{"compound": "tetragonal Fr5AgCl4", "space_group": "I4/mmm", "method": "r²SCAN+rVV10", "energy above hull [meV/atom]": 102, "density [g/cm³]": 4.98, "formation energy with spin-orbit coupling [eV/atom]": -1.713}
{"compound": "hexagonal W2MoS6", "space_group": "P-6m2", "method": "r²SCAN+rVV10", "density [g/cm³]": 6.49}
{"compound": "rhombohedral BaZnAl2", "space_group": "R-3m", "method": "DFT (r2SCAN)", "mean Bader charge (Ba) [e]": 1.13, "mean Bader charge (Zn) [e]": -1.47, "mean Bader charge (Al) [e]": 0.17}
{"compound": "rhombohedral Ta2V3Mo", "space_group": "R-3m", "method": "DFT (r2SCAN)", "formation energy [eV/atom]": -0.18}